We ran HSE on the (100) Ca6ZnGa surface in I4/mmm (slab thickness = 10.5 Å) (remark: doubtful: it includes the strain energy of another functional's geometry) and found that its surface energy is 0.54 J/m².

When the (001) Rb2PdH2 surface in I4/mmm (slab thickness = 19.0 Å) is calculated with r2SCAN+rVV10+SOC, the surface energy is 0.17 J/m².

We ran r²SCAN on the (001) RhPtPd4 surface in C2/m (slab thickness = 4.2 Å) and found that its surface energy is 1.76 J/m².

When the (110) Cs4TlCl5 surface in I4 (slab thickness = 7.6 Å) is calculated with LDA (remark: doubtful: it includes the strain energy of another functional's geometry), the surface energy is 0.21 J/m².

When the (10-11) surface of Li2SrAg2P2 in R-3m (11.0 Å film) is calculated with PET-MAD-S 1.6 (machine-learned potential), the surface energy is 1.12 J/m².

When the (010) ReFeP surface in Pnma (slab thickness = 3.7 Å) is calculated with LDA (remark: doubtful: it includes the strain energy of another functional's geometry), the surface energy is 3.20 J/m².

We ran PET-OMat-S (machine-learned potential) on the (101) Co5Pt4Ni4 surface in I4/m (slab thickness = 10.2 Å) and found that its surface energy is 2.29 J/m².

When the (100) AgPSe surface in Pnma (slab thickness = 6.1 Å) is calculated with LDA (remark: doubtful: it includes the strain energy of another functional's geometry), the surface energy is 0.30 J/m².

We ran MACE-MPA-0 (machine-learned potential) on the (10-10) Zr3C2N surface in P-3m1 (slab thickness = 5.7 Å) and found that its surface energy is 3.37 J/m².

When the (11-20) surface of LiCaGaF6 in P312 (5.1 Å film) is calculated with HSE, the surface energy is 0.62 J/m².

When the (110) MgHfIr2 surface in P4/mmm (slab thickness = 6.8 Å) is calculated with SCAN+rVV10 (remark: doubtful: it includes the strain energy of another functional's geometry), the surface energy is 2.57 J/m².

We ran HISS on the (110) CrTaC2 surface in P4/mmm (slab thickness = 6.5 Å) (remark: doubtful: it includes the strain energy of another functional's geometry) and found that its surface energy is 2.26 J/m².

We ran HSE on the (100) CaMnFeSi2 surface in I-4m2 (slab thickness = 5.8 Å) (remark: doubtful: it includes the strain energy of another functional's geometry) and found that its surface energy is 1.25 J/m².

When the (110) NaBH3 surface in P-1 (slab thickness = 11.2 Å) is calculated with LDA (remark: doubtful: it includes the strain energy of another functional's geometry), the surface energy is 0.25 J/m².

We ran r²SCAN on the (110) Ba2AuP surface in Fm-3m (slab thickness = 13.8 Å) and found that its surface energy is 0.55 J/m².

When the (110) Pd8Zn2Sb surface in C2/m (slab thickness = 7.7 Å) is calculated with HSE (remark: doubtful: it includes the strain energy of another functional's geometry), the surface energy is 1.38 J/m².